Simulation summary

Compound, System, Method, Remark, Number of valence-band holes per acceptor, Calculated host bandgap before doping [eV]
BAs (F-43m) with 3.12% of the B atoms replaced by Be (1.1×10²¹ cm⁻³), "periodically repeated neutral dopants, lattice constants fixed at the undoped r2SCAN values, no SOC", HSE06 on r2SCAN geometries, not checked against measurements, 1, 1.820